| formula | symmetry | system | method | remark | result |
|---|---|---|---|---|---|
| the gas-phase dissociation SnCl4(SMe2) → SnCl3(SMe2) + Cl | - | - | PBE0-D3(BJ)//ωB97X-D3(BJ) | not checked against measurements | dissociation energy at 0 K 3.32 eV |
| wurtzite AlN alloyed with Be at 8.33% of the metal sites and O at 8.33% of the non-metal sites | - | stress-free, one quasi-random Al44Be4N44O4 cell | DFT-r2SCAN | the same calculation in r2SCAN+rVV10 missed its lab check | optical dielectric constant normal to the c-axis 4.06; high-frequency relative permittivity ε∞ along c 4.24 |
| amorphous In-Ga-Zn-O (In:Ga:Zn = 4:2:3) | - | O atom (bonded to 3 In; 3.94 Å from the defect) at interstitial H (charge +1; as a hydroxyl; nearest metals Zn at 2.3 Å, In at 2.6 Å, In at 2.6 Å, Zn at 2.6 Å and In at 3.0 Å) | DFT-r2SCAN | not checked against measurements; a learned potential made the glass; the structure isn't a minimum in HSE06; includes a lasting rearrangement of the glass; without the cell's charged background, about 0.2 eV higher per unit of positive charge; with the core hole its sign may differ | initial-state contribution to the O 1s binding energy shift from the average over O atoms in the defect-free film -0.31 eV; initial-state O 1s core-level binding energy shift relative to the same atom in the defect-free structure 0.14 eV |
| gas-phase InH2(NH2) fragmentation yielding InH2 and NH2 | - | - | r2SCAN-D4//ωB97X-D3(BJ) | not checked against measurements | dissociation energy at 0 K 3.08 eV |
| bare Cu(111) | - | reaction HfCp(NMe2)3 → C11H22HfN3* + H* (by C-H scission; HfCp(NMe2)3 = (cyclopentadienyl)tris(dimethylamido)hafnium) at a full inhibitor layer of diethyl sulfide (bound by Et2S → C4H9S* + ½ H2; 2.7 per nm²), less one molecule per cell,, 1.48 nm² cell | rev-vdW-DF2//r2SCAN+rVV10 | not checked against measurements; an unconfirmed saddle | transition-state energy relative to the separated reactants 0.07 eV; activation barrier relative to the adsorbed state 0.87 eV; increase in TS energy caused by the inhibitor, relative to the uninhibited surface, each at its best site 0.41 eV |
| surface reaction SiCl3N(C(CH3)(NCH3))(CH3)(ads) → Me-amd(ads) + SiCl3(ads) on CoSi(100) (Co/Si termination) | - | Me-amd: N,N'-dimethylacetamidinate | harmonic transition-state theory on RPBE//rev-vdW-DF2 | a lower, chelated state may have been missed; DFT didn't follow the whole path; the reactant is unbound in this method, so this means little | 200 °C forward rate constant, log10(k/s⁻¹) 8.1; 300 °C forward rate constant, log10(k/s⁻¹) 8.8; 400 °C forward rate constant, log10(k/s⁻¹) 9.3 |
| 4H-SiC | P63mc | F interstitial, in its lowest form at each charge | DFT-HSE06 | not checked against measurements | thermodynamic transition level ε(+1/-1) relative to the valence band maximum at a hydrostatic volumetric strain of -1.5% 0.928 eV; thermodynamic transition level ε(+1/-1) relative to the valence band maximum at a hydrostatic volumetric strain of +1.5% 0.954 eV; ε(+1/-1) − E_VBM at -2% biaxial (001) strain 1.034 eV; ε(+1/-1) − E_VBM at +2% biaxial (001) strain 0.681 eV; defect level E(+1/-1) − Ev in the most stable orientation, uniaxially stressed along [100] to -1% strain 0.909 eV; defect level E(+1/-1) − Ev in the most stable orientation, uniaxially stressed along [100] to +1% strain 0.873 eV |
| amorphous SiO2 with 4.1 OH/nm² | - | tris(acetylacetonato)ruthenium adsorbed on a full inhibitor layer of (dimethylamino)trimethylsilane (bound by SiMe3(NMe2) + H* → SiC3H9* + C2H7N; 2.8 per nm²), 1.45 nm² cell | r2SCAN+rVV10 | crowded by its periodic images; one patch of a glass that a learned potential made; the slab has a lower form | shortest distance from the molecule's O to an inhibitor's H 2.30 Å; height of the precursor Ru atom above the topmost heavy atom of the undisturbed layer 2.6 Å; Bader charge of the adsorbate 0.00 e |